* conversion of adsorbed HCHO to adsorbed HCO plus adsorbed hydrogen on Ru(0001) covered beforehand by 0.6 p-cymene per nm², 1.59 nm² cell, cymene: p-cymene: harmonic transition-state theory on optB88-vdW//rev-vdW-DF2 (remark: the same calculation in rev-vdW-DF2 missed its lab check on clean surfaces' barriers) log₁₀ of the forward rate constant k_f (s⁻¹) at 200 °C 12.4, log₁₀ of the forward rate constant k_f (s⁻¹) at 300 °C 12.6, log₁₀ of the forward rate constant k_f (s⁻¹) at 400 °C 12.7
* tantalum diboride (P6/mmm), interstitial tungsten diffusion: optB86b-vdW on r²SCAN geometries (remark: not checked against measurements) activation energy for migration within the (001) plane 2.01 eV, upper bound on the migration barrier for three-dimensional diffusion 3.37 eV, dissolution energy of W at the rate-limiting saddle point (reference: bulk tungsten) 11.97 eV, true interstitial energy above the ground-state configuration on a host lattice site 0.50 eV, activation energy for migration as a true interstitial, with no stop on a host atom's site 2.66 eV
* amorphous Ga-Zn oxide (Ga:Zn = 2:1), O atom (bonded to 3 Ga and 1 Zn; 2.91 Å from the defect) at an O vacancy holding one H (charge +1; as H on metal; the missing O was bonded to 2 Ga and 1 Zn; nearest metals Ga at 1.7 Å, Zn at 2.0 Å, Ga at 2.5 Å, Zn at 2.9 Å and Ga at 3.1 Å): r²SCAN (remark: not checked against measurements; a learned potential made the glass; includes a lasting rearrangement of the glass; without the cell's charged background, about 0.2 eV higher per unit of positive charge; with the core hole its sign may differ) initial-state O 1s core-level binding energy shift relative to the O average in the defect-free film 0.10 eV, change in the atom's initial-state O 1s binding energy on introducing the defect -0.15 eV
* wurtzite gallium nitride (P6_3mc), sulfur-for-nitrogen substitution paired with a calcium-for-gallium substitution, net spin 1 μB at charge +1 and 0 μB at charge 0: HSE (remark: such values missed their lab check) E(q = +1, R_eq of q = 0) − E(q = +1, R_eq of q = +1) 0.45 eV, Huang–Rhys S of the final charge state +1 after a vertical transition at the geometry of charge state 0 12, effective phonon energy ħΩ in charge state +1, along the +1/0 configuration coordinate 30 meV, E(q = 0, R_eq of q = +1) − E(q = 0, R_eq of q = 0) 0.62 eV, Huang–Rhys S of the final charge state 0 after a vertical transition at the geometry of charge state +1 16, effective phonon energy ħΩ in charge state 0, along the +1/0 configuration coordinate 34 meV
* aqueous oxidation of the Si-H bond of Si-H on the dimer of a nine-atom cage cut from Si(100) and capped with H (a cluster model of silicon) by ClO⁻, 3 further explicit waters, etchant at 1 mol/L, multistep oxidation: LC-ωPBE-D3(BJ)/SMD//B3LYP-D4 (remark: this method missed its lab check) free energy of the pre-reaction complex with respect to the isolated reactants at 25 °C 29.9 kJ/mol, ΔG of TS1 for Si-O bond formation at 25 °C with respect to the separate reactants 55.5 kJ/mol, relative Gibbs energy of the intermediate adduct (25 °C, separated reactants taken as zero) 59.7 kJ/mol, Gibbs energy of the second transition state relative to the separated reactants, H–O forms, Si–H breaks and O–Cl breaks, 25 °C 115.5 kJ/mol, relative free energy of the product complex (PC) at 25 °C, with the sum of the isolated reactants set to zero -359.3 kJ/mol
* Ru(CH3CH(CH2)CH3)Cl3 adsorbed on Al/Ru-terminated RuAl(110): rev-vdW-DF2 C–H bond distance in the adsorbate 1.23 Å, longest carbon-carbon bond length in the adsorbate 1.54 Å, longest ruthenium-chlorine bond length in the adsorbate 2.48 Å
* non-crystalline Ga-Zn oxide of metal composition Ga:Zn = 1:1, Zn atom (bonded to 4 O; 3.84 Å from the defect) at an O vacancy (charge +2; the missing O was bonded to 2 Ga and 2 Zn; nearest metals Ga at 1.8 Å, Ga at 2.0 Å, Zn at 2.1 Å, Zn at 2.6 Å and Zn at 3.4 Å): LAK on r²SCAN geometries (remark: such values missed their lab check; a learned potential made the glass) ⁶⁷Zn quadrupole coupling constant (C_Q) 19.5 MHz
* reaction of Ir(CH2CHCH2)(CO)3(g) with 6 H2O(g) to give Ir(s), 3 CO2(g), 3 CO(g) and 17/2 H2(g): optB88-vdW//rev-vdW-DF2 (remark: this method missed its lab check, putting depositions too far uphill) ΔE_rxn (electronic) 4.13 eV, Δ_rG at 200 °C, p_i = 1 bar for every gas -1.62 eV, Δ_rG at 300 °C, p_i = 1 bar for every gas -2.48 eV, Δ_rG at 400 °C, p_i = 1 bar for every gas -3.35 eV
* single C adatom on bare W-terminated WC(0001): r²SCAN+rVV10 nearest-neighbour distance to W at the preferred adsorption site 2.03 Å, z_ad − z_top(clean) at the lowest-energy site 1.23 Å, Bader charge in the most favourable adsorption site -1.26 e, absolute Hirshfeld spin moment of the adatom at its most stable site 0.00 Bohr magnetons
* V_Ga close to the coherent Al0.25Ga0.75N/GaN(0001) heterointerface, Al0.25Ga0.75N strained to GaN, 4.2 Å into the GaN from interface 2, the N face, (000-1), of GaN against Al0.25Ga0.75N, at a site bonded to 4 N: HISS (remark: one site in one model; a metastable level in HSE06; a broken-symmetry spin state; the same calculation in HSE06 missed its lab check) (+1/0) charge transition level above the VBM of GaN 1.31 eV
* baddeleyite-type hafnium oxide, silicon-for-hafnium substitution paired with a fluorine-for-oxygen substitution, charge 0, spin 1/2, on the O site with 3 Hf at a mean 2.08 Å, about C1 symmetry, nucleus: O with 1 Si at 1.72 Å and 3 Hf at 2.19 to 2.37 Å, 1.72 Å from the atom with the most spin: HSE local p-channel spin population (PAW-sphere projection) 0.027 electrons
* clean Mo(110), band of the umbrella of CH3 bonded to C (4 modes per cell) at the reacting site after the step SiH3(NiPr2) → SiH3* + NiPr2*, 1.1 nm² cell: rev-vdW-DF2 (remark: not checked against measurements; the product may have lower forms) IR intensity per cell with the field normal to the surface 3.6 km/mol